With r²SCAN, we obtain for Sn6In2AgAu (C2) (with the lattice vectors of AuCuIn2Sn6) (remark: doubtful) a density of electronic states g(E) within roughly 0.2 eV on either side of the Fermi level of 0.380 states/eV per atom.